Q: What does r2SCAN give for SnGa3Mg3 [Cmmm]?
A: The imaginary part of the dielectric constant due to interband transitions at 3 eV is 17 and the imaginary part of the dielectric constant due to interband transitions at 5 eV is 2.5.

Task: estimate the r2SCAN result for B2 ZnLa.
Answer: imaginary part of the dielectric constant due to interband transitions at 0.5 eV 29, imaginary part of the dielectric constant due to interband transitions at 0.75 eV 23, imaginary part of the dielectric constant due to interband transitions at 1 eV 28, imaginary part of the dielectric constant due to interband transitions at 1.25 eV 34, imaginary part of the dielectric constant due to interband transitions at 1.5 eV 31 and imaginary part of the dielectric constant due to interband transitions at 2 eV 21

Q: What does r2SCAN give for Zn2Au2Mg2Sc [R-3m]?
A: The imaginary part of the dielectric constant due to interband transitions at 0.5 eV is 65, the imaginary part of the dielectric constant due to interband transitions at 0.75 eV is 38, the imaginary part of the dielectric constant due to interband transitions at 1 eV is 25, the imaginary part of the dielectric constant due to interband transitions at 1.25 eV is 32, the imaginary part of the dielectric constant due to interband transitions at 1.5 eV is 24 and the imaginary part of the dielectric constant due to interband transitions at 2 eV is 13.

Q: What does r2SCAN give for La4RuIr [Cmmm]?
A: The imaginary part of the dielectric constant due to interband transitions at 0.5 eV is 18, the imaginary part of the dielectric constant due to interband transitions at 0.75 eV is 31, the imaginary part of the dielectric constant due to interband transitions at 1 eV is 31, the imaginary part of the dielectric constant due to interband transitions at 1.25 eV is 35, the imaginary part of the dielectric constant due to interband transitions at 1.5 eV is 35 and the imaginary part of the dielectric constant due to interband transitions at 2 eV is 17.

Task: estimate the r2SCAN result for NiCa2SrBa [P4/mmm].
Answer: imaginary part of the dielectric constant due to interband transitions at 3 eV 4.6 and imaginary part of the dielectric constant due to interband transitions at 5 eV 1.9

Task: estimate the r2SCAN result for In2Pt4HfSc [P-6m2].
Answer: imaginary part of the dielectric constant due to interband transitions at 0.5 eV 60, imaginary part of the dielectric constant due to interband transitions at 0.75 eV 24, imaginary part of the dielectric constant due to interband transitions at 1 eV 14, imaginary part of the dielectric constant due to interband transitions at 1.25 eV 20, imaginary part of the dielectric constant due to interband transitions at 1.5 eV 15 and imaginary part of the dielectric constant due to interband transitions at 2 eV 10

Task: estimate the r2SCAN result for ordered Hf0.2Zr0.8Ru [P4/mmm].
Answer: imaginary part of the dielectric constant due to interband transitions at 0.5 eV 24, imaginary part of the dielectric constant due to interband transitions at 0.75 eV 39, imaginary part of the dielectric constant due to interband transitions at 1 eV 27, imaginary part of the dielectric constant due to interband transitions at 1.25 eV 25, imaginary part of the dielectric constant due to interband transitions at 1.5 eV 24 and imaginary part of the dielectric constant due to interband transitions at 2 eV 23

Task: estimate the r2SCAN result for Au3CuLa [Cmcm].
Answer: imaginary part of the dielectric constant due to interband transitions at 0.5 eV 74, imaginary part of the dielectric constant due to interband transitions at 0.75 eV 55, imaginary part of the dielectric constant due to interband transitions at 1 eV 39, imaginary part of the dielectric constant due to interband transitions at 1.25 eV 27, imaginary part of the dielectric constant due to interband transitions at 1.5 eV 19 and imaginary part of the dielectric constant due to interband transitions at 2 eV 14

Task: estimate the r2SCAN+rVV10 result for Sr10As4O3 [I4/mmm].
Answer: imaginary part of the dielectric constant due to interband transitions at 0.5 eV 23, imaginary part of the dielectric constant due to interband transitions at 0.75 eV 11, imaginary part of the dielectric constant due to interband transitions at 1 eV 5.8, imaginary part of the dielectric constant due to interband transitions at 1.25 eV 2.3, imaginary part of the dielectric constant due to interband transitions at 1.5 eV 0.83 and imaginary part of the dielectric constant due to interband transitions at 2 eV 0.22

Task: estimate the r2SCAN result for Cu3Pt2Sr [P6/mmm].
Answer: imaginary part of the dielectric constant due to interband transitions at 3 eV 9.0 and imaginary part of the dielectric constant due to interband transitions at 5 eV 5.0

Task: estimate the r2SCAN result for Sc6Cu5Ag [Cmmm].
Answer: imaginary part of the dielectric constant due to interband transitions at 3 eV 8.3 and imaginary part of the dielectric constant due to interband transitions at 5 eV 8.1

Task: estimate the r2SCAN result for ZnIrNiMg [F-43m].
Answer: imaginary part of the dielectric constant due to interband transitions at 3 eV 8.8 and imaginary part of the dielectric constant due to interband transitions at 5 eV 7.7

Task: estimate the r2SCAN result for Y6Pt2In [Immm].
Answer: imaginary part of the dielectric constant due to interband transitions at 0.5 eV 58, imaginary part of the dielectric constant due to interband transitions at 0.75 eV 38, imaginary part of the dielectric constant due to interband transitions at 1 eV 40, imaginary part of the dielectric constant due to interband transitions at 1.25 eV 33, imaginary part of the dielectric constant due to interband transitions at 1.5 eV 25 and imaginary part of the dielectric constant due to interband transitions at 2 eV 16

Q: What does r2SCAN give for Ca3Ag6Sn5 [Immm]?
A: The imaginary part of the dielectric constant due to interband transitions at 3 eV is 14 and the imaginary part of the dielectric constant due to interband transitions at 5 eV is 5.8.

Task: estimate the r2SCAN result for Al3PdY [P21/m].
Answer: imaginary part of the dielectric constant due to interband transitions at 3 eV 14 and imaginary part of the dielectric constant due to interband transitions at 5 eV 7.2

Q: What does r2SCAN give for Zn3NiBa4 [Pmm2]?
A: The imaginary part of the dielectric constant due to interband transitions at 0.5 eV is 69, the imaginary part of the dielectric constant due to interband transitions at 0.75 eV is 42, the imaginary part of the dielectric constant due to interband transitions at 1 eV is 32, the imaginary part of the dielectric constant due to interband transitions at 1.25 eV is 20, the imaginary part of the dielectric constant due to interband transitions at 1.5 eV is 15 and the imaginary part of the dielectric constant due to interband transitions at 2 eV is 11.

Task: estimate the r2SCAN result for VW8 [I4/mmm].
Answer: imaginary part of the dielectric constant due to interband transitions at 0.5 eV 14, imaginary part of the dielectric constant due to interband transitions at 0.75 eV 24, imaginary part of the dielectric constant due to interband transitions at 1 eV 29, imaginary part of the dielectric constant due to interband transitions at 1.25 eV 31, imaginary part of the dielectric constant due to interband transitions at 1.5 eV 29 and imaginary part of the dielectric constant due to interband transitions at 2 eV 26

Q: What does r2SCAN give for CaYAgAu [F-43m]?
A: The imaginary part of the dielectric constant due to interband transitions at 3 eV is 6.0 and the imaginary part of the dielectric constant due to interband transitions at 5 eV is 6.6.

Q: What does r2SCAN give for Be12Ta [I4/mmm]?
A: The imaginary part of the dielectric constant due to interband transitions at 0.5 eV is 40, the imaginary part of the dielectric constant due to interband transitions at 0.75 eV is 23, the imaginary part of the dielectric constant due to interband transitions at 1 eV is 18, the imaginary part of the dielectric constant due to interband transitions at 1.25 eV is 22, the imaginary part of the dielectric constant due to interband transitions at 1.5 eV is 24 and the imaginary part of the dielectric constant due to interband transitions at 2 eV is 20.

Task: estimate the r2SCAN+rVV10 result for La3IrBiO [P21/m].
Answer: imaginary part of the dielectric constant due to interband transitions at 3 eV 11 and imaginary part of the dielectric constant due to interband transitions at 5 eV 7.6

Q: What does r2SCAN give for Ni2MgY2 [Cmmm]?
A: The imaginary part of the dielectric constant due to interband transitions at 0.5 eV is 61, the imaginary part of the dielectric constant due to interband transitions at 0.75 eV is 48, the imaginary part of the dielectric constant due to interband transitions at 1 eV is 32, the imaginary part of the dielectric constant due to interband transitions at 1.25 eV is 26, the imaginary part of the dielectric constant due to interband transitions at 1.5 eV is 24 and the imaginary part of the dielectric constant due to interband transitions at 2 eV is 16.

Q: What does r2SCAN give for ScZr2Au [P4mm]?
A: The imaginary part of the dielectric constant due to interband transitions at 0.5 eV is 76, the imaginary part of the dielectric constant due to interband transitions at 0.75 eV is 53, the imaginary part of the dielectric constant due to interband transitions at 1 eV is 41, the imaginary part of the dielectric constant due to interband transitions at 1.25 eV is 37, the imaginary part of the dielectric constant due to interband transitions at 1.5 eV is 34 and the imaginary part of the dielectric constant due to interband transitions at 2 eV is 20.

Q: What does r2SCAN give for FeCrSb [F-43m]?
A: The imaginary part of the dielectric constant due to interband transitions at 0.5 eV is 33, the imaginary part of the dielectric constant due to interband transitions at 0.75 eV is 14, the imaginary part of the dielectric constant due to interband transitions at 1 eV is 13, the imaginary part of the dielectric constant due to interband transitions at 1.25 eV is 10, the imaginary part of the dielectric constant due to interband transitions at 1.5 eV is 9.4 and the imaginary part of the dielectric constant due to interband transitions at 2 eV is 13.

Task: estimate the r2SCAN result for Nb2TaTi5 [Cm].
Answer: imaginary part of the dielectric constant due to interband transitions at 0.5 eV 107, imaginary part of the dielectric constant due to interband transitions at 0.75 eV 70, imaginary part of the dielectric constant due to interband transitions at 1 eV 50, imaginary part of the dielectric constant due to interband transitions at 1.25 eV 32, imaginary part of the dielectric constant due to interband transitions at 1.5 eV 23 and imaginary part of the dielectric constant due to interband transitions at 2 eV 19